Simulation summary

compound; space group; system; theory; remark; result
corundum (aluminum oxide); -; C-C pair (C_O–C_O), energetically preferred configuration in each charge state; DD-r²SCAN; "the supercell may bias an open shell's anisotropy; not checked against measurements"; "dE_f/dε_∥ ((001) biaxial strain, tension positive, charge state +1, E_F = E_VBM) -204 meV/%; strain derivative of the defect formation energy for uniaxial stress along [100] (tensile strain positive), charge state +1, E_F at the VBM, minimum over defect orientations -83 meV/%; maximum strain derivative of the defect formation energy over orientations, uniaxial tension along [100], charge state +1, Fermi level at the VBM -60 meV/%"
c-indium(III) oxide; -; Ga atom occupying an In lattice site, energetically preferred configuration in each charge state; HSE06; "the supercell may bias an open shell's anisotropy; not checked against measurements"; "minimum dE_f/dε over defect orientations for biaxial tensile strain in the (001) plane, q = +1, E_F at the VBM 32 meV/%; maximum dE_f/dε over defect orientations for biaxial tensile strain in the (001) plane, q = +1, E_F at the VBM 113 meV/%; strain derivative of the defect formation energy for uniaxial stress along [110] (tensile strain positive), charge state +1, E_F at the VBM, minimum over defect orientations 7 meV/%; maximum strain derivative of the defect formation energy over orientations, uniaxial tension along [110], charge state +1, Fermi level at the VBM 42 meV/%"
monoclinic hafnia; #14; Lu-F pair (Lu_Hf–F_O), energetically preferred configuration in each charge state; HSE06; "the supercell may bias an open shell's anisotropy; not checked against measurements"; "dE_f/dε_∥ ((001) biaxial strain, tension positive, charge state +1, E_F = E_VBM) -78 meV/%; slope of defect formation energy vs. tensile strain, uniaxial stress along [100], charge +1, Fermi level at the valence band edge -18 meV/%"
β-silicon nitride; -; Ti-B pair (Ti_Si–B_Si), energetically preferred configuration in each charge state; r²SCAN; "the supercell may bias an open shell's anisotropy; not checked against measurements"; "slope of the defect formation energy versus biaxial strain in the (001) plane (tensile positive) for charge state 0 -30 meV/%; dE_f/dε for uniaxial stress ∥ [100] (ε > 0 in tension, q = 0, min. over orientations) -63 meV/%; highest slope of formation energy vs. tensile strain among defect orientations, uniaxial stress along [100], charge 0 22 meV/%"
β-gallium(III) oxide; -; N-Ca pair (N_O–Ca_Ga), energetically preferred configuration in each charge state; HSE06; "the supercell may bias an open shell's anisotropy; not checked against measurements"; "dE_f/dε_∥ ((001) biaxial strain, tension positive, charge state +3, E_F = E_VBM) -243 meV/%; slope of defect formation energy vs. tensile strain, uniaxial stress along [100], charge +3, Fermi level at the valence band edge 2 meV/%"
cubic calcium fluoride; -; La-La pair (La_Ca–La_Ca), energetically preferred configuration in each charge state; r²SCAN; "the supercell may bias an open shell's anisotropy; not checked against measurements"; "minimum dE_f/dε over defect orientations for biaxial tensile strain in the (001) plane, q = +1, E_F at the VBM -193 meV/%; maximum dE_f/dε over defect orientations for biaxial tensile strain in the (001) plane, q = +1, E_F at the VBM -148 meV/%; strain derivative of the defect formation energy for uniaxial stress along [110] (tensile strain positive), charge state +1, E_F at the VBM, minimum over defect orientations -53 meV/%; maximum strain derivative of the defect formation energy over orientations, uniaxial tension along [110], charge state +1, Fermi level at the VBM -25 meV/%"
rutile tin dioxide; #136; Zn-Al pair (Zn_Sn–Al_Sn), energetically preferred configuration in each charge state; DD-r²SCAN; "the supercell may bias an open shell's anisotropy; not checked against measurements"; "dE_f/dε_∥ ((001) biaxial strain, tension positive, charge state -2, E_F = E_VBM) 17 meV/%; slope of defect formation energy vs. tensile strain, uniaxial stress along [100], charge -2, Fermi level at the valence band edge 3 meV/%"
zircon-type ZrSiO4; -; Y-La pair (Y_Zr–La_Zr), energetically preferred configuration in each charge state; HSE06; "the supercell may bias an open shell's anisotropy; not checked against measurements"; "slope of the defect formation energy versus biaxial strain in the (001) plane (tensile positive) for charge state 0 -392 meV/%; dE_f/dε for uniaxial stress ∥ [100] (ε > 0 in tension, q = 0, min. over orientations) -188 meV/%; highest slope of formation energy vs. tensile strain among defect orientations, uniaxial stress along [100], charge 0 -186 meV/%"